When SiF2CH3 adsorbed on Mo/Si-terminated tetragonal MoSi2(110) is calculated with rev-vdW-DF2, the net QTAIM charge on the adsorbate is -0.30 e, the ΔΦ upon adsorption (1 adsorbate per 1.25 nm²) is 0.50 eV and the highest unscaled harmonic adsorbate frequency ω_max is 3017 cm-1.